First-principles data

α-cristobalite SiO2(101) with 4.9 single silanols per nm², band of the bend of OH bonded to Si (mixed with the Si-O stretch of OH bonded to Si; the lower in wavenumber of 2 such; one mode per cell) at the reacting site after the step Hf-O-H* + SiCl4 → Hf-O-SiCl3* + HCl (earlier: HfCl4 binds at O-H and loses Cl as HCl, then H2O replaces the grafted group's Cl with OH, releasing HCl (three times)), 1.6 nm² cell by PBEsol (remark: not checked against measurements; a dipole slope is far from the other methods'; the product may have lower forms; rough, from few k-points) -> infrared intensity (per cell, summed over both in-plane directions) 110 km/mol